Computed values

AlAu2 (space group #225), (110)-oriented surface, 17.0 Å thick layer by PBEsol => surface energy 1.01 J m-2
Ca3Ni2Sb4Zn2 (space group #164), Zn-site Al, site fraction 1/6 by PET-MAD-S 1.6 (machine-learned potential) => energy of substitution -0.07 eV
HfMgO6Y2 (space group #14), (010)-oriented surface, 5.7 Å thick layer by HISS => VBM depth below vacuum 7.01 eV
ClKMoO5P (space group #129), (100)-oriented surface, 12.9 Å thick layer by r2SCAN+rVV10 => electron affinity (EA) 4.67 eV
B2 ruthenium monosilicide, Ru-site Au, site fraction 1/16 by PBEsol => DOS near E_F (about ±0.4 eV) 0.342 states/eV per atom
Bi2CuU (space group #129), (100)-oriented surface, 9.0 Å thick layer by HSE06 (remark: not the ground state) => magnetization M 0.71 Bohr magnetons per atom
Cu2HgSiS4 (space group Pmn21), Ru substituting for Si, 1 in 4 by PBEsol => energy of substitution 2.09 eV
Mo3S5Se3Ti (space group #156), Se-site P (site 3 of 3), site fraction 1/9 by vdW-DF-C09 (remark: doubtful: it includes the strain energy of another functional's geometry) => energy of substitution 1.23 eV
MoReS4 (space group #7), freestanding sheet, N = 2 layers by optB88-vdW => DOS near E_F (about ±0.2 eV) 0.607 states/eV per atom
CuInS2 (copper indium sulfide), (010)-oriented slab, approximately 8 Å thick, indexed in the unit cell of the ordered structure by HISS => electron affinity (EA) 3.98 eV
GaSF, neutral Ga vacancy in a sheet, 48-atom cell, from the pure elements by HSE06 => formation energy 6.72 eV
Sc2Se3 (scandium(III) selenide) (space group #12), Se-site Cl (site 1 of 2), site fraction 1/18 by r2SCAN-L (remark: doubtful: it includes the strain energy of another functional's geometry) => energy of substitution -0.39 eV